Simulation summary

Task: estimate the r2SCAN meta-GGA result for CuPdBiSe3 (P212121).
Answer: heat of formation -0.37 eV atom⁻¹

Task: estimate the OFR2 result for ZrTaSnSe6 (Cm, #8) (remark: doubtful: it includes the strain energy of another functional's geometry).
Answer: heat of formation -0.88 eV atom⁻¹

Task: estimate the SCAN+rVV10 result for LiCuAlGaSe4 (I-4, #82).
Answer: heat of formation -0.85 eV atom⁻¹

Task: estimate the MACE-MPA-0 (machine-learned potential) result for TiNiAg (I4mm, #107).
Answer: heat of formation -0.15 eV atom⁻¹

Q: What does rev-vdW-DF2 give for Bi2SeSCl2 (Pmc2_1, #26)?
A: The heat of formation is -0.76 eV atom⁻¹.

Task: estimate the r2SCAN+SOC result for SrRh2Sn2 (I4/mmm, #139).
Answer: heat of formation -0.67 eV atom⁻¹

Q: What does DFT (PBEsol) give for ZrGeO4 (I4_1/amd, #141)?
A: The heat of formation is -2.61 eV atom⁻¹.

Q: What does r2SCAN meta-GGA give for CsRbH2Br2Cl2 (C2, #5)?
A: The heat of formation is -1.36 eV atom⁻¹.